Computed values

We ran rev-vdW-DF2 on Ti(C<sub>2</sub>H<sub>4</sub>)F<sub>3</sub>/Al<sub>3</sub>Ti(110) (Al-terminated) and found that its shortest Ti(adsorbate)–Ti(surface) bond length is 2.65 Å, its shortest Ti–Al bond length between adsorbate and surface is 2.73 Å, its shortest C–Al bond length between adsorbate and surface is 2.07 Å, its shortest F–Al bond length between adsorbate and surface is 1.85 Å, its Ti-C bond length of the adsorbed species is 2.33 Å and its length of the C–C bond in the adsorbed state is 1.53 Å.